First-principles data

B2GP-PLYP-D3(BJ)//ωB97X-D3(BJ) gives gaseous GaH3(OMe2) (name: (dimethyl ether)trihydridogallium) (remark: not checked against measurements; the ion is at best metastable) an anion vertical detachment energy (the anion is in loosely held pieces) of 1.02 eV. CCSD(T)//ωB97X-D3(BJ) gives gaseous TiF3Cl (name: chlorotrifluorotitanium) (remark: not checked against measurements; a large triples correction) an anion vertical detachment energy of 2.86 eV. CCSD(T)//ωB97X-D3(BJ) gives gaseous CH2FCl (name: chlorofluoromethane) (remark: not checked against measurements; not a one-electron transition, so may not be a spectrum's first strong band) an anion vertical detachment energy (the anion is in loosely held pieces) of 3.91 eV. ωB97M-V//ωB97X-D3(BJ) gives gaseous Ir(EtCp)(CO) (name: carbonyl(ethylcyclopentadienyl)iridium) (remark: not checked against measurements) an anion vertical detachment energy of 1.75 eV.